AlGaIn4N3As3 (space group Cm, No. 8)
functional: HSE06
density of electronic states g(E) within roughly 0.4 eV on either side of the Fermi level: 0.104 states/eV per atom